DFT results

formula; space group; case; method; remark; highest-frequency Γ mode without LO–TO splitting [cm^-1]
GeO; Imm2; P = 2 GPa; DFT (LDA); without LO-TO splitting; 578
Zr3SeTe5; P3m1; -; HSE06+D3(BJ); without LO-TO splitting; 254
InGeTe2; R-3m; -; DFT (r2SCAN); without LO-TO splitting; 145
FeTaF₆ (iron tantalum fluoride); Fm3̄m; uniaxial strain ε = -1% along [001]; DFT (r2SCAN); "doubtful: the run may have ended in a false, metastable or unconverged electronic or spin state; without LO-TO splitting"; 593